First-principles data

| formula | system | theory | remark | result |
|---|---|---|---|---|
| SiOCH model surface of methylated a-SiO2 (2.8 Si-CH3/nm², 1.4 OH/nm²) | reaction O-[C4H12NSi]* + Ru(EtCp)2 → O-Ru(EtCp)* + [C4H12NSi]EtCp (Ru(EtCp)2 = bis(ethylcyclopentadienyl)ruthenium) at a full inhibitor layer of bis(dimethylamino)dimethylsilane (bound by SiMe2(NMe2)2 + H* → SiC4H12N* + C2H7N; 0.7 per nm²), simulation cell cross-section 1.45 nm² | HSE06-D3(BJ)//r2SCAN+rVV10 | not checked against measurements; one patch of a glass that a learned potential made; the slab may have a lower form | E(adsorbed products) − E(separated reactants) 3.18 eV; energy of the separated products relative to the separated reactants 3.67 eV |
| Mo (110), bare | reaction pyridine → C5H4N* + H* (by C-H scission), simulation cell cross-section 1.12 nm² | r2SCAN+rVV10 | not checked against measurements | E(adsorbed products) − E(separated reactants) -3.29 eV |
| Ru (0001), bare | reaction [C2H5O]* + Ru(PhEt)(Et-chd) → [C2H5O]Ru(PhEt)* + Et-chd (Ru(PhEt)(Et-chd) = (1-ethyl-1,4-cyclohexadiene)(ethylbenzene)ruthenium) at a full inhibitor layer of ethanol (bound by EtOH → C2H5O* + ½ H2; 5.7 per nm²), less one molecule per cell,, simulation cell cross-section 1.57 nm² | rev-vdW-DF2//r2SCAN+rVV10 | not checked against measurements; a spectator ligand has slipped on or left its metal | energy of the separated products relative to the separated reactants -0.03 eV |